First-principles data

At the r2SCAN-D4//ωB97X-D3(BJ) level, the gas-phase dissociative ionization e⁻ + Si(CH2tBu)(OMe)3 → Si(CH2tBu)(OMe)2 + OCH3⁺ (rearranged) + 2 e⁻ (remark: not checked against measurements) shows a thermochemical threshold energy at 0 K of 12.34 eV. According to ωB97M-V//r2SCAN+rVV10, HCOOH adsorbed on bare bixbyite Y2O3(111) (coverage 0.52 per nm², reacted: split into CHO2 (on Y) and H (on O), 1 O-H bond opened) (remark: other products may be lower) has a reactive adsorption energy from the gas (negative if exothermic) of -3.62 eV. According to LAK on r2SCAN geometries, an In atom (neighbours O at 2.07, 2.22, 2.25, 2.26 and 2.31 Å; H at 1.88 Å; nearest metal Ga at 2.97 Å; 1.88 Å from the defect) at an O vacancy holding one H (charge -1; as H on metal; the missing O was bonded to 2 In and 1 Ga; nearest metals Ga at 1.6 Å, In at 1.9 Å, In at 2.3 Å, In at 3.2 Å and Zn at 3.3 Å) in amorphous indium gallium zinc oxide with an atomic ratio of In:Ga:Zn = 1:2:1 (remark: such values missed their lab check, which had only other elements; a learned potential made the glass; metals trap two of the electrons, and in HSE06 such forms are almost never as stable as charge +1) has a quadrupole coupling C_Q of ¹¹⁵In of -187 MHz and a field-gradient asymmetry η of 0.66. According to optB88-vdW//rev-vdW-DF2, the reaction Cu(hfac)2(g) + 3 Al(CH3)3(g) → CuAl(s) + 2 Al(hfac)(CH3)2(g) + 5 CH3(g) (hfac: hexafluoroacetylacetonate) (remark: this method missed its lab check, putting depositions too far uphill) has an electronic reaction energy of 3.53 eV, a reaction free energy with each gas at 1 bar (200 °C) of 1.37 eV, a reaction free energy with each gas at 1 bar (300 °C) of 0.99 eV and a reaction free energy with each gas at 1 bar (400 °C) of 0.62 eV.